Simulation summary

At the rev-vdW-DF2 level, HF_ads → F_ads + H_ads on the (110) surface of tungsten shows a F–H distance in the transition state, breaking bond of 1.15 Å, a magnitude of the imaginary vibrational wavenumber at the saddle point, slab kept rigid of 862 cm⁻¹, a net adsorbate charge at the transition state from Bader analysis of -0.41 e and a ΔE_ZPE‡ for the forward reaction of -0.11 eV.
At the scalar-relativistic r2SCAN level, a free pair of neutral vanadium and rhenium atoms (projectile: Re, target: V at rest, energy: lab frame, scattering: classical, potential: repulsive part, state: lowest found) (remark: not checked against measurements) shows a stopping cross section due to elastic nuclear collisions at 466 eV of 601 eV Å², a stopping cross section due to elastic nuclear collisions at 1397 eV of 1210 eV Å², a stopping cross section due to elastic nuclear collisions at 4655 eV of 2370 eV Å² and a stopping cross section due to elastic nuclear collisions at 13966 eV of 3870 eV Å².
According to r2SCAN with HSE06 band edges, the potassium interstitial (K_i) in A-lanthanum sesquioxide (under the most favourable growth conditions for the dopant, Δμ_K = 0 eV relative to the elemental phase) (remark: a lower state may be missing; not checked against measurements) has a formation energy at the VBM for charge state +1 of -0.53 eV, a formation energy at the VBM for charge state 0 of 4.43 eV and a formation energy (EF = Eg/2) of 2.11 eV.
At the HSE06 level, near-interfacial V_O in an amorphous HfO2/InGaZn4O7 bilayer, both layers amorphous (a-HfO2 side, 5.5 Å from interface 2, site with 4 Hf nearest neighbors) (remark: one site in one model; one charge is only metastable; a nearby site is lower; a lower state of another sort isn't counted; not converged with the cell's size; a lower structure may be missing; this method missed its lab check; includes rebonding) shows a ΔQ (+2/0) of 15.4 amu^½ Å.
According to r2SCAN, an O atom (neighbours In at 2.08 Å (which has 4 O), In at 2.17 Å (5 O), In at 2.33 Å (6 O), In at 2.35 Å (5 O); 2.71 Å from the defect) at an O vacancy holding one H (charge +1; as H on metal; the missing O was bonded to 3 In and 1 Ga; nearest metals In at 2.0 Å, In at 2.2 Å, In at 2.3 Å, Ga at 2.8 Å and Zn at 3.2 Å) in amorphous In-Ga-Zn oxide (In:Ga:Zn = 3:1:2) (remark: not checked against measurements; a learned potential made the glass; without the cell's charged background, about 0.2 eV higher per unit of positive charge; with the core hole its sign may differ) has an initial-state O 1s core-level binding energy shift relative to the O average in the defect-free film of 0.16 eV and an initial-state O 1s core-level binding energy shift relative to the same atom in the defect-free structure of 0.23 eV.
According to r2SCAN-D4/SMD//B3LYP-D4, Si-N hydrolysis in Si(NH2)3-N(SiH3)2 (SiN cluster model, aqueous, ethylenediamine-assisted) (3 added explicit waters, c(etchant) = 1 mol/L, along the associative path) (remark: this method missed its lab check) has a Gibbs free energy of the reactant complex relative to the separated reactants at 25 °C of 14.5 kJ mol⁻¹, a G(TS1) − G(separated reactants) for Si–O bond formation with H transfer at 25 °C of 51.5 kJ mol⁻¹, a relative Gibbs energy of intermediate 1 (adduct, 25 °C, separated reactants = 0) of 46.9 kJ mol⁻¹, a Gibbs free energy of the second transition state (H transfer) relative to the separated reactants at 25 °C of 50.4 kJ mol⁻¹, a Gibbs free energy of the second intermediate (adduct) relative to the separated reactants at 25 °C of 0.2 kJ mol⁻¹ and a Gibbs free energy of TS3 (Si-N bond cleavage) relative to the separated reactants at 25 °C of 59.3 kJ mol⁻¹.
At the HSE06 + Boltzmann transport with a constant mean free path level, NaIrO3 [Cmcm] (r2SCAN structure, axes a < c < b) (remark: the same calculation in r2SCAN missed its lab check; so anisotropic that a polycrystal's value can lie far from the mean; numerically unsure, as it hardly conducts in one direction) shows an apparent Hall density at T = 295 K based on the magnitude of the average RH of 1.64 ×10²² cm⁻³.
At the rev-vdW-DF2//r2SCAN+rVV10 level, the etch step *TiF2 + *O + HF(g) + H2O(g) → *TiF2-F + *O-H + H2O(g) (HF splitting its H-F bond over TiF2 and O, with H2O as the proton's relay) on fluorinated anatase TiO2(101), with 5.2 terminal F and 5.2 bridging F per nm² (A = 1.16 nm² per surface cell) (remark: not checked against measurements) shows a coadsorption energy of the two molecules before reaction (negative = bound) of -0.75 eV and a reaction energy from the separated reactants to the separated products of 0.64 eV.
According to PBEsol, the boron interstitial (B_i) in B1 zirconium(III) nitride (lowest-energy structure on the migration pathway) (remark: a rival form or path lies close; not checked against measurements) has a relaxation volume ΔV_rel of 12.9 Å³.
According to r2SCAN, interstitial Li in amorphous Al2O3 (charge state q = +1, arithmetic mean over cells) (remark: a learned potential made the glass) has a Bader atomic charge of Li at the TS of the hop of 0.88 e, a total magnetisation at the diffusion saddle point of 0 μB, a nearest-neighbour distance of Li at the migration saddle point of 1.75 Å and an elastic strain energy of the glass network at the migration transition state of 1.27 eV.
At the RPBE//rev-vdW-DF2 level, CHCHCHCHCCH* + O* → CHCCHCHCCH* + OH* on Mo(111) shows an Ea relative to separately adsorbed reactants of 1.32 eV.
At the DD-PBE0 level, the V_O+H complex in a-InGaO with In:Ga = 3:1 (remark: a learned potential made the glass; not checked against measurements) shows a SD over sites of the vacancy-filling reaction energy per H atom, H2 gas as source, charge 0 before and +1 after filling, EF = E_CBM of 0.22 eV and a SD over sites of the vacancy-filling reaction energy per H atom, H2 gas as source, charge +2 before and +1 after filling, EF = E_CBM of 0.49 eV.